Simulation summary

GGA-PBEsol run on Au₂CuSnTe₄ [I4̄2m] finished: min. optical phonon freq. at Γ (imag. as negative) = 38.41 cm^-1
MACE-MPA-0 (machine-learned potential) run on Ta₃RhFe₂Al₃ [P6̄2m] finished: min. optical phonon freq. at Γ (imag. as negative) = 86.77 cm^-1
GGA-PBEsol run on SrHgS2O8 [R-3] finished: min. optical phonon freq. at Γ (imag. as negative) = 58.54 cm^-1
PET-MAD-S 1.6 (machine-learned potential) run on NaHgS [C2/m] finished: min. optical phonon freq. at Γ (imag. as negative) = 52.54 cm^-1